Au2SiO3 (P21/m)
functional: rev-vdW-DF2
average Si-site bond length (3 nearest neighbors): 1.657 angstrom